Calculations on V substituting for W (site 1 of 2) in TaW2ReSe8 [Pmm2] (1 in 4) with SevenNet-l3i5 (machine-learned potential) (remark: doubtful: it includes the strain energy of another functional's geometry) yield an energy of substitution of -0.5 eV.
With MACE-MPA-0 (machine-learned potential), we obtain for Li substituting for Zn (next to 6 Ge, 4 Ti and 2 Zn) in Zn3Ti2Ge3 [C2/m] (1 in 9) an energy of substitution of 0.0 eV.
With PET-OMat-S (machine-learned potential), we obtain for a cadmium dopant on a sodium site (Cd_Na) in NaMo₃S₃ [P6₃/m] (1 of 4 replaced) an energy of substitution of 2.0 eV.
With PET-OMat-S (machine-learned potential), we obtain for a phosphorus dopant on a silicon site (P_Si) in ordered Ge₀.₈₇₅Si₀.₁₂₅ [P3m1] (1 of 4 replaced) an energy of substitution of 0.2 eV.
Calculations on a manganese dopant on a cadmium site (Mn_Cd) (next to 4 S) in ordered CdS₀.₇₅Se₀.₂₅ [Pmm2] (1 of 16 replaced) with DFT (PBE) yield an energy of substitution of 0.2 eV.
Calculations on an aluminum dopant on a zinc site (Al_Zn) in zinc(II) selenide (1 of 16 replaced) with DFT-LDA (remark: doubtful: it includes the strain energy of another functional's geometry) yield an energy of substitution of 0.7 eV.
Calculations on a gallium dopant on a mercury site (Ga_Hg) (next to 3 S and 1 Se) in Hg₂Zn₃S₂Se₃ [Cm] (1 of 6 replaced) with WC (remark: doubtful: it includes the strain energy of another functional's geometry) yield an energy of substitution of -0.2 eV.
With DFT-LDA, we obtain for an iodine dopant on a tellurium site (I_Te) in ordered Hg₀.₇₅Zn₀.₂₅Te [P4̄3m] (1 of 16 replaced) (remark: doubtful: it includes the strain energy of another functional's geometry) an energy of substitution of 0.2 eV.
Calculations on an aluminum dopant on a silicon site (Al_Si) (10-fold site) in CoNiSi₄ [R3̄m] (1 of 16 replaced) with SevenNet-l3i5 (machine-learned potential) yield an energy of substitution of -0.2 eV.
Calculations on a lithium dopant on a copper site (Li_Cu) in L12 Au₃Cu (1 of 8 replaced) with MACE-MPA-0 (machine-learned potential) yield an energy of substitution of -1.3 eV.
Calculations on a zinc dopant on a cobalt site (Zn_Co) in HfCo₂ [Fd3̄m] (1 of 16 replaced) with DFT (PBEsol) (remark: doubtful) yield an energy of substitution of 0.3 eV.
Calculations on a silicon dopant on an aluminum site (Si_Al) (site 1 of 4) in CuAl₇ [C2/m] (1 of 21 replaced) with PBE+D3 (remark: doubtful: it includes the strain energy of another functional's geometry) yield an energy of substitution of 0.2 eV.
With DFT-LDA, we obtain for an indium dopant on a tin site (In_Sn) (site 2 of 2) in ordered Sn₀.₇₅Ge₀.₂₅O₂ [Cmmm] (1 of 6 replaced) (remark: doubtful: it includes the strain energy of another functional's geometry) an energy of substitution of 2.0 eV.
Calculations on N substituting for C (site 2 of 4) in NbSi3C4 [P3m1] (1 in 16) with DFT (PBE) yield an energy of substitution of -1.5 eV.
Calculations on an indium dopant on a cadmium site (In_Cd) in Y₂CdS₄ [I4₁/amd] (1 of 4 replaced) with MACE-MPA-0+D3(BJ) (machine-learned potential) yield an energy of substitution of 0.4 eV.
Calculations on Fe substituting for Ga in GaAl3N4 [P3m1] (1 in 4) with PET-OMat-S (machine-learned potential) yield an energy of substitution of 2.3 eV.
Calculations on an antimony dopant on a tin site (Sb_Sn) in TiSnS₄ [Imma] (1 of 6 replaced) with DFT (PBEsol) yield an energy of substitution of 0.5 eV.
Calculations on S substituting for N (next to 1 Al and 4 Sc) in ScAl2N3 [P-3m1] (1 in 18) with SevenNet-l3i5 (machine-learned potential) yield an energy of substitution of 2.5 eV.
With DFT (PBEsol), we obtain for Al substituting for Zn (next to 5 Pt and 1 Zn) in Pt3Zn3Ge2 [Pm] (1 in 12) an energy of substitution of -0.9 eV.
Calculations on a carbon dopant on a nitrogen site (C_N) (site 1 of 6) in InGa₅N₆ [Cm] (1 of 18 replaced) with DFT (PBE) yield an energy of substitution of 3.2 eV.
Calculations on a zinc dopant on a copper site (Zn_Cu) in copper diphosphide [P2₁/c] (1 of 8 replaced) with DFT-LDA (remark: doubtful: it includes the strain energy of another functional's geometry) yield an energy of substitution of 0.8 eV.
Calculations on Hg substituting for In (next to 4 Sb) in In2Ga4PSb5 [Pm] (1 in 4) with SevenNet-0 (machine-learned potential) yield an energy of substitution of 0.3 eV.
Calculations on an indium dopant on a lead site (In_Pb) (8-fold site) in shandite Ni₃Pb₂S₂ (1 of 8 replaced) with DFT (PBEsol) yield an energy of substitution of -0.3 eV.
With DFT-LDA, we obtain for a strontium dopant on a scandium site (Sr_Sc) in Sc₂InAlN₄ [C2/m] (1 of 8 replaced) (remark: doubtful: it includes the strain energy of another functional's geometry) an energy of substitution of 4.8 eV.